First-principles data

Ag2 Cu1 O4 P1 in P1, No. 1, conduction-band electrons by r²SCAN + spin-orbit coupling (remark: The undoped crystal's own electrons and holes change the coefficient by 10 μV/K or more up to 10¹⁸ per cm³ at 600 K and up to 10¹⁹ at 900 K, and the second set's often at heavier doping and lower temperature too. Those values hang on the gap, and on giving electrons and holes the same relaxation time. r2SCAN usually makes a gap too narrow. HSE06 gives these bands a gap of 1.60 eV) -> highest power factor over relaxation time (300 K) 5.4 ×10¹⁰ W/(m K² s), highest power factor over relaxation time (600 K) 14 ×10¹⁰ W/(m K² s), highest power factor over relaxation time (900 K) 24 ×10¹⁰ W/(m K² s)